Calculated properties

When an In atom (neighbours O at 2.10, 2.11, 2.14, 2.19, 2.24 and 2.34 Å; nearest metal Ga at 2.94 Å; 8.13 Å from the defect) at an O vacancy holding one H (charge 0; as H on metal; the missing O was bonded to 2 Ga and 2 Zn; nearest metals Zn at 1.7 Å, Zn at 2.0 Å, Ga at 2.2 Å, Ga at 2.4 Å and Zn at 3.4 Å) in amorphous InGaZnO$_{4}$ is calculated with DFT (r2SCAN) (remark: not checked against measurements; a learned potential made the glass; this method's Ga and In couplings were 30 to 70% too small in two measured radicals; the isotropic part lacks core polarization; this form is never the stable one in HSE06), the ¹¹⁵In Fermi contact hyperfine coupling is 69.0 MHz, the principal ¹¹⁵In hyperfine coupling constant of least magnitude is 66.8 MHz, the ¹¹⁵In hyperfine coupling tensor principal component (intermediate in magnitude) is 66.9 MHz and the ¹¹⁵In hyperfine interaction along the principal axis of strongest coupling is 73.5 MHz.